According to DFT (r2SCAN), La2Zn3Ga5 (P-4m2) has an electric field gradient V_zz at La of 4.69 ×10²¹ V/m², an electric field gradient asymmetry η at the lanthanum nucleus of 0.61, a magnitude of the La quadrupole coupling constant of 23.4 MHz and a highest NQR transition frequency for La of 4.81 MHz.